{"compound": "C11H14N4O5", "space_group": "P-1, no. 2", "method": "r2SCAN with spin–orbit coupling", "valence spin splitting [meV]": 0.00, "valence spin splitting coefficient α [eV Å]": 0.00, "conduction spin splitting [meV]": 0.00, "conduction spin splitting coefficient α [eV Å]": 0.00}
{"compound": "CsLuAgSe3", "space_group": "Cmcm, no. 63", "method": "r2SCAN+rVV10", "formation energy [eV per atom]": -1.28}
{"compound": "Pd8As2P", "space_group": "C2/m, no. 12", "method": "r2SCAN meta-GGA", "permittivity at 633 nm (ε1)": -3.1, "permittivity at 633 nm (ε2)": 20}
{"compound": "Ba2CuMnAl2F14", "space_group": "C2/c, no. 15", "method": "r2SCAN+U", "net magnetic moment [μB per atom]": 0.20}